Computed values

crystal & symmetry & system & theory & remark & result \\
\hline
Na2OsO4 & P-62m & - & DFT-r2SCAN & - & cohesive energy with SOC 4.57 eV/atom \\
orthorhombic Sc2SeS2 & Immm, no. 71 & vacancy on the S sublattice & r²SCAN with HSE06 band edges & further charges may be stable & emission FWHM at 300 K for hole capture in charge state +1 0.41 eV \\
monoclinic ZrO2 & P21/c & N on O's site next to Y on Zr's site & DFT-HSE06 & N_O–Y_Zr(+6) has rearranged away from the named sites; the host may rearrange around N_O–Y_Zr(+6); N_O–Y_Zr(+6) may not be converged & metastable (+5/+6) charge transition level above the VBM 0.74 eV; metastable (+5/+6) charge transition level below the CBM 4.46 eV \\
orthorhombic Ba(OH)Br & Pnma, no. 62 & - & r²SCAN with HSE06 band edges & only lower bounds & p-type Fermi-level pinning energy relative to the valence band maximum 1.62 eV \\
monoclinic CaAgSbTe3 & P2_1/m, no. 11 & substitutional Li on the Ca site & DFT-HSE06 & - & (-1/0) charge transition level above the VBM 0.00 eV; (-1/0) charge transition level below the CBM 1.22 eV \\
tetragonal Cu2BeSiSe4 & I-42m, no. 121 & vacancy on the Cu sublattice & r²SCAN with HSE06 band edges & - & (-1/0) charge transition level above the VBM 0.08 eV; (-1/0) charge transition level below the CBM 1.62 eV \\
α-quartz SiO2 & - & H_i migration, singly positive & RPA+ on r²SCAN's orbitals & this method missed its lab check & migration barrier along [0 0 1] 0.41 eV \\
alpha-LaB3O6 & - & substitutional C on the O site, at (0.1, 0.31, 0.99), Wyckoff 8f & r²SCAN with HSE06 band edges & - & (+2/+4) charge transition level above the VBM 1.45 eV; (+2/+4) charge transition level below the CBM 5.95 eV; (+1/+2) charge transition level above the VBM 2.85 eV; (+1/+2) charge transition level below the CBM 4.55 eV; (-2/-1) charge transition level above the VBM 4.06 eV; (-2/-1) charge transition level below the CBM 3.34 eV \\
orthorhombic BiSbSe3 & Pnma & Ni on Sb's site & r²SCAN+rVV10 with HSE06 band edges & - & number of unpaired electrons per defect of charge +1 0.00; number of unpaired electrons per defect of charge 0 1; number of unpaired electrons per defect of charge -1 2 \\
rhombohedral LiSnAs & R-3m, no. 166 & - & r²SCAN+rVV10 & - & average volume per atom 22 Å³/atom \\
monoclinic Ca4Ru2O9 & P2_1/c, no. 14 & (10-1) surface, terminated by 3 O, with CaRu2 beneath and, on the other side, O-terminated, with Ca3O beneath & DFT-r2SCAN & - & mean surface excess energy per unit area 1.22 J/m^2; E − E_VBM of occupied surface states 0.57 eV; bulk CBM minus lowest unoccupied surface-state energy 0.14 eV; mean direction-averaged surface stress (tensile positive) 0.4 N/m \\
tetragonal MnGaGe & P4/nmm, no. 129 & (100) surface, MnGaGe-terminated, with MnGaGe beneath & DFT-r2SCAN & - & electron work function 4.2 eV \\
beta-HfMo2O8 & C2/c, no. 15 & substitutional Cl on the O site, at (0.13, 0.46, 0.66), Wyckoff 8f & r²SCAN with HSE06 band edges & further charges may be stable & number of unpaired electrons per defect of charge +1 0.00; number of unpaired electrons per defect of charge 0 1 \\
Na4FeO4 & P-1 & (001) surface, ending in Na over O, from the bulk band edges & DFT-HSE06 & - & IP 4.3 eV \\
rhombohedral La2Ga2Te & R-3m, no. 166 & (01-15) surface, Ga-terminated, with La beneath & r²SCAN+rVV10 & - & electron work function 3.4 eV \\
orthorhombic MgGeN2 & Pna2_1, no. 33 & (100) surface, N-terminated, with MgGeN beneath, from the bulk band edges & DFT-HSE06 & - & electron affinity 2.1 eV \\
GaAs & - & substitutional Si on the As site complexed with Li at an interstitial site & DFT-HSE06 & - & E_bind (E_F at the VBM, positive means attraction) 0.40 eV; E_bind (E_F at midgap, positive means attraction) 0.40 eV; E_bind (E_F at the CBM, positive means attraction) 0.40 eV; E_bind (neutral pair from neutral constituents, positive means attraction) 1.74 eV \\
AcCl3 & P63/m & Ac vacancy & r²SCAN+rVV10 with HSE06 band edges & further charges may be stable & PL band width W(300 K) for electron capture by the -2 state 0.73 eV \\
BaSi2 & P6/mmm & (10-11) surface, ending in Si over Ba & DFT-r2SCAN & - & γ_surf 0.4 J/m^2 \\
cubic Zn4B6O12Se & I-43m, no. 217 & (100) surface, terminated by a half layer of B, with 2 Zn beneath, from the bulk band edges & DFT-HSE06 & - & IP 8.5 eV \\
tetragonal Mg2Cd3TeS4 & I-4m2, no. 119 & substitutional Al on the Mg site & DFT-HSE06 & - & (0/+1) charge transition level above the VBM 1.73 eV; (0/+1) charge transition level below the CBM 0.04 eV \\
AgMg2InS4 & I-42m & (110) surface, ending in AgInS2 over Mg2S2, from the bulk band edges & DFT-HSE06 & - & electron affinity 4.0 eV \\
monoclinic Cu2MgSiSe2S2 & C2, no. 5 & (100) surface, terminated by a half layer of Cu, with SeS beneath, from the bulk band edges & DFT-r2SCAN & - & IP 4.9 eV \\
hexagonal Tb3CuSnS7 & P6_3, no. 173 & vacancy on the S sublattice, Wyckoff 6c, x = 0.08, y = 0.56, z = 0.26 & r²SCAN with HSE06 band edges & further charges may be stable; 4f levels left out & (0/+2) charge transition level above the VBM 0.75 eV; (0/+2) charge transition level below the CBM 1.81 eV \\